Compound  Space group  Case  Method  Remark  Result
tetragonal Sc₃CoNiPt  I4/mmm, tetragonal  -  BEEF-vdW  -  E_f -0.71 eV atom⁻¹
monoclinic SnTaNbO₆  Cm, monoclinic  -  LDA  doubtful: it includes the strain energy of another functional's geometry  E_f -2.67 eV atom⁻¹
tetragonal molybdenum monoboride (MoB)  I4₁/amd, tetragonal  under biaxial strain of -0.8% in the (100) plane  HSE06  -  density of states within about 0.2 eV of the Fermi energy 0.253 states/eV per atom; strain energy per atom 2.883 meV/atom; half-trace of the in-plane stress tensor (compression negative) -5.514 GPa
tetragonal ZrAlSe  P4/nmm, tetragonal  -  PBEsol  -  density of states within about 0.2 eV of the Fermi energy 0.492 states/eV per atom
rhombohedral B₃N₂P  R32, rhombohedral  -  TPSS  -  harmonic mean of the directional hole effective masses 0.879 m0
monoclinic ordered Nb₀.₄Ta₀.₆  C2/m, monoclinic  -  r²SCAN  without LO-TO splitting  top zone-centre optical mode 179 cm⁻¹
trigonal TiSi₃C₄  P3m1, trigonal  +2.4% strain along [11̄00], no Poisson relaxation  PBEsol  -  computed minimum direct band gap 1.373 eV
triclinic ordered ScTe₀.₅Se₁.₅  P1, triclinic  -  r²SCAN  -  volume 26.2 Å³ per atom